Computed values

formula & space group & method & elastic constant C44 [GPa] & Poisson's ratio (Hill average) & longitudinal speed of sound in a polycrystal [km/s] & transverse speed of sound in a polycrystal [km/s] & elastic Debye temperature [K] \\
\hline
In3Ga2As2Bi3 & R3m & PET-MAD-S 1.6+D3(BJ) (machine-learned potential) & 21.52 & 0.282 & 3.403 & 1.874 & 197.5 \\